Calculated properties

compound & case & functional & remark & result \\
\hline
polar o-phase (Pca21) Hf0.5Zr0.5O2 (001) film with 6 layers of metal ions and vacuum on both sides & polar axis c, Hf and Zr in alternate planes, with 2 × (O added as a peroxide) on each face per 26 Å² cell, faces named by its polarization as cut & one-shot HSE06 on r2SCAN+rVV10 orbitals and geometries & not checked against measurements; the film left that phase as it relaxed, and what it became depends on the search; the k-mesh can miss a band edge & IE (positive polar face) 7.45 eV; ionisation potential at the negatively polarised face 8.51 eV; electron affinity (positive polarization face) 2.70 eV; EA of the negatively polarized surface 3.77 eV; calculated energy band gap (counting any surface states) 4.75 eV \\
freestanding 6-cation-layer (100) slab cleaved from bulk C2/m β-Ga2O3 & indexed on a 12.2 × 3.0 × 5.8 Å cell, 2×1 cell, with 4 HF taken up on each face per 35 Å² cell & one-shot HSE06 on r2SCAN+rVV10 orbitals and geometries & this method missed its lab check; some molecules are loosely bound and turn easily; sensitive to the arrangement of H; the k-mesh can miss a band edge & IE from the bulk valence band edge (two-face mean) 9.18 eV \\
slab model of the monoclinic ZrO2 (010) surface (P21/c, free-standing, 6 cation layers) & with 2 NH3 taken up on each face per 27 Å² cell & HSE06 on r2SCAN+rVV10 geometries & not checked against measurements; sensitive to the arrangement of H; the k-mesh can miss a band edge & ionisation energy (mean of both faces) 5.26 eV; E_vac − E_CBM averaged over both faces 0.68 eV; calculated energy band gap (counting any surface states) 4.59 eV \\
polar o-HfO2 (100) (bulk Pmn2_1, free-standing slab, 12 cation layers) & indexed on a 3.4 × 5.1 × 3.8 Å cell, bare & one-shot HSE06 on r2SCAN+rVV10 orbitals and geometries & this method missed its lab check; the k-mesh can miss a band edge & IE from the bulk valence band edge (two-face mean) 6.49 eV \\
a free-standing (10-10) film of 5 cation layers cut from wurtzite (P63mc) ZnO & bare & r2SCAN+rVV10 & the same calculation in HSE06 missed its lab check; the k-mesh can miss a band edge & IE from the bulk valence band edge (two-face mean) 6.26 eV \\
6-cation-layer free-standing (10-10) slab of hexagonal wurtzite AlN (P63mc) & 2×1 cell, with 3 H2O taken up on each face per 31 Å² cell & one-shot HSE06 on r2SCAN+rVV10 orbitals and geometries & not checked against measurements; some molecules are loosely bound and turn easily; sensitive to the arrangement of H; the k-mesh can miss a band edge & ionisation energy (mean of both faces) 6.09 eV; E_vac − E_CBM averaged over both faces 1.48 eV; calculated energy band gap (counting any surface states) 4.61 eV \\
a free-standing (11-20) film of 6 cation layers cut from α (corundum, R-3c) Al2O3 & indexed on a 4.8 × 4.8 × 13.0 Å cell, with 2 × (O replaced by NH) on each face per 36 Å² cell & r2SCAN+rVV10 & not checked against measurements; sensitive to the arrangement of H; the k-mesh can miss a band edge & ionisation energy (mean of both faces) 5.60 eV; E_vac − E_CBM averaged over both faces 1.58 eV; calculated energy band gap (counting any surface states) 4.02 eV \\
free-standing (0001) film of 4 cation layers cut from hexagonal (P-3m1) La2O3 & indexed on a 3.9 × 3.9 × 6.1 Å cell, at +2% biaxial strain, bare & r2SCAN+rVV10 & not checked against measurements; the k-mesh can miss a band edge & ionisation energy (mean of both faces) 5.46 eV; E_vac − E_CBM averaged over both faces 1.14 eV; calculated energy band gap (counting any surface states) 4.32 eV \\
unsupported (110) slab of rutile GeO2 (space group P42/mnm) containing 4 cation layers & 2×1 cell, with 4 H2O taken up on each face per 36 Å² cell & one-shot HSE06 on r2SCAN+rVV10 orbitals and geometries & this method missed its lab check; some molecules are loosely bound and turn easily; sensitive to the arrangement of H; the k-mesh can miss a band edge & IE from the bulk valence band edge (two-face mean) 7.23 eV \\